Computed values

MnFeNi4Pt2 (space group I4/mmm) | GGA-PBEsol | density of states within about 0.4 eV of the Fermi level: 0.881 states/eV per atom | spin polarisation near the Fermi level: -16.71 % | largest spin moment on one atom: 3.280 μB | energy of mixing from MnFeNi6 and MnFePt6 in the Fm-3m structure: -36.38 meV/atom
monoclinic ordered Hg0.125Zn0.875Te (space group #6) | GGA-PBEsol | energy of formation: -0.36 eV per atom
orthorhombic thallium lead triiodide (space group #63), (110) facet, 13.1 Å thick layer | r²SCAN | mean distance to the nearest neighbour: 3.181 Å | distance between the film's outermost nuclei: 11.95 Å | shortest distance between two atoms: 3.032 Å
Hf4C3N (space group Pm-3m), B substituting for C, 1 in 12 | MACE-MPA-0 (machine-learned potential) | substitution energy: 1.54 eV
cubic lithium iodide (space group #225), (110) facet, 6.3 Å thick layer | HSE06@PBE | electron affinity: 1.99 eV [measured: LiI (Fm-3m): electron affinity = 1.4 eV]
orthorhombic ordered NbAs0.5P0.5 (space group #44), neutral Nb vacancy (VNb) (next to 2 As and 4 P), 36-atom supercell at -0.75% (001) epitaxial strain ({001} in tetragonal indexing), pure-element chemical potentials | rev-vdW-DF2 (remark: doubtful: it includes the strain energy of another functional's geometry) | defect formation energy: 3.88 eV
Ga2Al2N3As (space group Cm), Pb substituting for Ga (3-fold site), 25% Pb | DFT-LDA | lattice constant a: 12.64 Å | lattice constant b: 3.291 Å | lattice constant c: 5.828 Å | mean distance from the doped site to its 3 nearest neighbours: 2.351 Å | change in volume per atom: 5.253 %
epsilon-FeSi-type nickel monosilicide | GGA-PBEsol | density of states within about 0.4 eV of the Fermi level: 0.355 states/eV per atom